Within DFT-r2SCAN, orthorhombic I2 In2 Pb3 Te3(011) (space group Cmcm) is found to have a surface energy of 0.12 J/m².